At the transition-state theory on rev-vdW-DF2//r2SCAN+rVV10 (no better than guessing on published processes) level, the initial uptake of HfCl4 with no inhibitor on θ-TaN(0001), with a full layer of NH in the places of the next N versus amorphous SiO2 with 4.1 OH per nm² (precursor partial pressure 10 Pa) (remark: this method missed its lab check on sticking probabilities; first steps on ideal surfaces, not a film's selectivity; one patch of a glass that a learned potential made; the slab has a lower form; this approach missed its lab check on selectivity) shows a log10 of the uptake rate on NH-covered TaN over that on SiO2 (150 °C) of 0.1, a log10 of the uptake rate on NH-covered TaN over that on SiO2 (250 °C) of 0.4 and a log10 of the uptake rate on NH-covered TaN over that on SiO2 (350 °C) of 1.0.